Calculated properties

When CoNiGeSi in P2₁ (-1.5% equibiaxial strain in (010)) is calculated with r²SCAN+rVV10, the DOS within ~0.2 eV of EF is 0.447 states/eV per atom.
We ran GGA-PBE on Mg₃Cu₃As₄ in P4̄3m (+1% equibiaxial strain in (001)) and found that its DOS within ~0.2 eV of EF is 0.508 states/eV per atom, its ΔE vs. the undeformed cell is 0.870 meV atom⁻¹ and its average in-plane stress (tensile positive) is 0.730 GPa.
We ran r2SCAN meta-GGA on HgZnSTe in R3m (pressure: 8 GPa) (remark: without LO-TO splitting) and found that its highest phonon wavenumber at q = 0 (without LO–TO splitting) is 346 1/cm.
When Ti₃V₂Si₃ in P6₃/mcm is calculated with PET-OMAD-S (machine-learned potential), the average volume per atom is 14.0 A^3/atom.